Simulation summary

| Formula | Symmetry | System | Functional | Remark | Result |
|---|---|---|---|---|---|
| Y3Sb2Se | Immm | (010)-oriented surface | r2SCAN meta-GGA | - | r2SCAN-calculated energy of nondissociative adsorption of NH3 -1.03 eV |
| double perovskite Tb2NiMnO6 | - | (10-1)-oriented surface | r²SCAN+U | - | surface formation energy 1.70 J m-2 |
| Ag4O3 | I41/amd | (112)-oriented surface | r2SCAN meta-GGA | - | surface formation energy 0.63 J m-2 |
| La16FeO16Se3S8 | Cm | - | r2SCAN meta-GGA | - | formation energy per atom -3.08 eV/atom |
| Na2YSn(PO4)3 | Cc | - | HSE06 hybrid DFT | - | average volume per atom 13.8 Å³ per atom |
| PrNiSb2 | P4/nmm | - | r2SCAN meta-GGA | another defect is cheaper | minimum site-exchange energy of two unlike atoms 2.74 eV |
| K2ZnGeO4 | Pca21 | - | r2SCAN meta-GGA | - | shear modulus 27 GPa; elastic modulus 71 GPa |
| ordered Ta0.5Nb0.5S2 | Pm | - | optB86b-vdW | - | average volume per atom 19.4 Å³ per atom |